First-principles data

compound  space group  method  remark  result
LaSeH  P-6m2  r2SCAN  -  CBM effective mass 0.37 m₀
MnFeGa  Pnma  LDA  doubtful: it includes the strain energy of another functional's geometry  ΔEf 0.00 eV per atom